First-principles data

Q: What does ωB97X-D3(BJ) give for a ligand-transfer intermediate in the gas-phase reaction AlH(CH3)2 + AlCl3 → AlH(CH3)Cl + Al(CH3)Cl2 (S = 0, new bonds formed and old bonds not yet broken)?
A: The r(Al–C) for the bond made in the reaction is 2.05 angstrom and the MBO(Al–C) for the bond formed during the reaction is 0.72.

Task: estimate the r2SCAN+rVV10 result for polar orthorhombic (Pca21) HfO2 with Y on 6.25% of the cation sites and compensating vacancies on 1.56% of the O sites ((001) layer strained biaxially by -1%, random alloy modelled by a single Hf30Y2O63 SQS, no domain walls, long axis as 1 and polarization direction as 3, fluorite taken as the nonpolar reference) (remark: not checked against measurements).
Answer: e33 piezoelectric coefficient -1.09 C m⁻², e31 piezoelectric coefficient -0.97 C m⁻², e32 piezoelectric coefficient -1.38 C m⁻², e15 piezoelectric coefficient -0.08 C m⁻² and e24 piezoelectric coefficient 0.68 C m⁻²

Task: estimate the DFT (r2SCAN) result for an O atom (bonded to 1 In, 1 Ga and 1 Zn; 3.01 Å from the defect) at an O vacancy (charge 0; the missing O was bonded to 1 In, 1 Ga and 1 Zn; nearest metals Ga at 1.5 Å, In at 1.9 Å, Zn at 2.2 Å, Ga at 3.3 Å and Ga at 3.4 Å) in low-density a-InGaZnO4 model with ρ = 4.75 g·cm⁻³ (remark: such values missed their lab check; a learned potential made the glass).
Answer: ¹⁷O QCC (C_Q) 4.86 MHz and quadrupolar asymmetry 0.46

Q: What does DFT (r2SCAN) give for FE-phase ZrO2 (Pca21) with [Y] = 12.5% of cation sites, compensating [V_O] = 3.12% of O sites and the dopants filling consecutive cation c-planes one by one (unstressed Zr28Y4O62 supercell, single-domain, long axis labelled 1, positive 3 along the polarization relative to the fluorite parent phase) (remark: not checked against measurements; the polar phase is strongly distorted)?
A: The piezoelectric strain constant d31 is 2.6 pm/V, the piezoelectric strain constant d32 is -4.5 pm/V, the piezoelectric strain constant d15 is 1.6 pm/V and the piezoelectric strain constant d24 is 16.1 pm/V.

Q: What does HSE06-D3(BJ)//r2SCAN+rVV10 with a ωB97M-V cluster correction give for the reaction O-H* + SiMeCl3 → O-SiMeCl2* + HCl (first ligand exchange) on hydroxylated α-cristobalite SiO2(101) (single silanols, 4.9 OH/nm²) (1.63 nm² supercell) (remark: not checked against measurements)?
A: The initial-state adsorption energy ΔE_ads (negative if energetically favourable) is -0.58 eV, the reaction energy after byproduct desorption, relative to the separated reactants is -0.57 eV, the reaction energy ΔE from non-interacting reactants to adsorbed products, desorption not included is -1.04 eV and the desorption energy of the gaseous byproduct is 0.47 eV.

Q: What does harmonic transition-state theory on optB88-vdW//rev-vdW-DF2 give for nitrogen transfer from adsorbed CH3N to the Si-terminated TiSi(210) surface (b < c < a setting) to form adsorbed CH3 (remark: the same calculation in rev-vdW-DF2 missed its lab check on barriers)?
A: The log₁₀ of the forward rate constant k_f (s⁻¹) at 200 °C is -3.3, the log₁₀ of the forward rate constant k_f (s⁻¹) at 300 °C is -0.4, the log₁₀ of the forward rate constant k_f (s⁻¹) at 400 °C is 1.7 and the log10 of the reverse rate coefficient in s⁻¹ per surface site at 300 °C, for unit coverages of the reacting species is 0.9.

Task: estimate the r2SCAN-D4//ωB97X-D3(BJ) result for the gas-phase dissociative ionization e⁻ + TaF5(thf) → TaF5 + THF⁺ + 2 e⁻ (thf: tetrahydrofuran) (remark: not checked against measurements).
Answer: 0 K thermochemical threshold energy 10.17 eV

Q: What does B3LYP-D4/C-PCM give for the third transition state in the aqueous cleavage of the Ga-O bond of Ga(OH)2(H2O)-OSi(OH)3 (a cluster model of a silicate of Ga) by HCl (3 further explicit waters, etchant at 1 mol/L, its parts already together, a path on which the metal first binds the new group; at this point: Ga-O breaks)?
A: The gallium–oxygen separation along the bond to the leaving group is 2.902 angstrom and the magnitude of the unstable-mode frequency is 106 1/cm.

Q: What does HSE06 on r2SCAN geometries give for a Zn atom (bonded to 4 O at 1.93 to 1.98 Å) (the lower in coupling of 2 such) in non-crystalline In-Zn oxide of metal composition In:Zn = 1:1 (undefected host, quenched structure no. 3) (remark: such values missed their lab check; a learned potential made the glass)?
A: The ⁶⁷Zn NMR quadrupolar coupling parameter C_Q is 19.4 MHz.

Q: What does detailed balance with unit sticking on r2SCAN+rVV10//rev-vdW-DF2 give for SiI4* on Co/Si-terminated CoSi(100) (remark: the same calculation in rev-vdW-DF2 missed its lab check on binding energies; an adsorbate has partly split; the slab's lower magnetic state isn't used)?
A: The log10 k_des (s⁻¹) at 200 °C is -20.4, the log10 k_des (s⁻¹) at 300 °C is -14.0 and the log10 k_des (s⁻¹) at 400 °C is -9.5.

Task: estimate the rev-vdW-DF2 result for adsorbed CH3NC(CH3)NCH2 on Al-terminated RuAl(100).
Answer: ΔE_ZPE upon adsorption 0.07 eV, Bader net charge Q_ads -1.69 e, Δφ on adsorption at 1.07 nm² per adsorbate -0.26 eV and wavenumber of the stiffest harmonic adsorbate mode 3060 1/cm

Task: estimate the HSE06 ΔSCF on r2SCAN+rVV10 geometries result for a surface O atom (bonded to 4 La; 1.0 Å below the adsorbate-free surface's top heavy atom) beside the adsorbed product of the step SiMe3(NMe2) → SiMe3* + NMe2* on pristine hexagonal La2O3(0001) (coverage 0.83 × 10¹⁴ cm⁻²) (remark: its lab check passed, but had no case like this; the substrate's O line converged slowly; the product may have lower forms; a little less sure, as it converged slowly).
Answer: O 1s BE shift from the substrate signal -0.18 eV